Simulation summary

Within PBEsol ΔSCF on r2SCAN geometries, Al on Zr's site next to Ta on Hf's site in HfZrO4 (space group Pc) (polar orthorhombic phase, Hf and Zr in alternate (001) planes, charge 0, atom: Ta with 7 O at 1.93 to 2.25 Å, part of the defect) (remark: such values missed their lab check, which had only other elements; the frozen core may make Ta's shifts 10 to 20% too large) is found to have a Ta 4f BE shift referenced to the tantalum-on-hafnium defect with charge +1 of -0.32 eV.

A Ta<sub>Zr</sub>-Ca<sub>Zr</sub> pair in monoclinic zirconium dioxide (charge -1, atom: Ta with 7 O at 1.86 to 2.26 Å, part of the defect) was studied in r2SCAN ΔSCF (remark: such values missed their lab check, which had only other elements; the frozen core may make Ta's shifts 10 to 20% too large), where its Ta 4f BE shift referenced to the tantalum-on-zirconium defect with charge +1 equals -0.46 eV, its initial-state contribution to the Ta 4f core-level shift relative to substitutional Ta on the Zr site in charge state +1 equals -0.51 eV and its final-state contribution to the Ta 4f core-level shift relative to Ta on the Zr site in charge state +1 equals 0.05 eV.